First-principles data

According to LDA, ScPd2InGa2 [P-3m1] (remark: doubtful: it includes the strain energy of another functional's geometry) has a formation energy from the elements of -0.65 eV/atom.
At the r2SCAN-L level, MoVSSe3 [#156] (remark: doubtful: it includes the strain energy of another functional's geometry) shows a formation energy from the elements of -0.81 eV/atom.